Calculated properties

DD-PBE0 on HSE06 geometries gives F on O's site next to F on O's site in HfZrO4 (Pc) (polar orthorhombic phase, Hf and Zr in alternate (001) planes, charge -1, spin 1/2, on the O site with 1 Hf and 2 Zr at a mean 2.11 Å and the O site with 1 Hf and 2 Zr at a mean 2.11 Å, about C1 symmetry, nucleus: Hf with 7 O at 2.04 to 2.23 Å, 3.5 Å from the atom with the most spin) (remark: hardly checked against measurements for such a metal; this charge is never the stable one; the isotropic part lacks core polarization) an isotropic ¹⁷⁷Hf hyperfine coupling a of -9.81 MHz and an axial ¹⁷⁷Hf hyperfine coupling b (A∥ = a + 2b) of 2.43 MHz.

r2SCAN ΔSCF on HSE06 geometries gives an Al atom (bonded to 4 O at 1.84 to 1.87 Å; 1.7 Å from the defect's centre; 2.7 Å into the amorphous Al2O3 from the interface) at an O vacancy (charge 0; 1.1 Å into the amorphous Al2O3 from the interface) in a stack of a-ZrO2 on a-Al2O3 (remark: atoms' shifts narrowly missed their lab check; one small model of the interface; the frozen core made Al's shifts 12% off in test molecules) a core-level Al 2p binding-energy shift (relative to the same atom without the defect) of -0.96 eV.

DFT-r2SCAN gives Sb on Si's site next to interstitial Si in diamond cubic Si (Fd-3m) (net spin 1 μB at charge 0 and 0 μB at charge -1) (remark: it has rearranged away from the named sites; such energies were too low in their lab check) a vertical emission energy if radiative (electron capture at charge 0) of 0.17 eV, a vertical photoionization energy (electron release from charge -1) of 0.24 eV, a vertical emission energy if radiative (hole capture at charge -1) of 0.53 eV and a vertical photoionization energy (hole release from charge 0) of 0.60 eV.

DFT-r2SCAN predicts that O-doped wurtzite Al0.75Sc0.25N with O on 6.25% of anion sites and charge-compensating vacancies on 2.08% of cation sites ((0001) layer under equibiaxial strain of +3%, one Al35Sc12N45O3 special quasi-random cell, domain-wall-free polarity inversion through the h-BN-like layered structure) has a spontaneous polarization (half the charge switched along c) of 95.5 μC/cm².